DFT results

| formula | space group | theory | result |
|---|---|---|---|
| HfTi₂O | C2/c | r2SCAN | volume 14.8 Å³ per atom |
| Sc₂FeSi₂ | C2/m | r2SCAN | shear modulus 79 GPa; Young's modulus 191 GPa |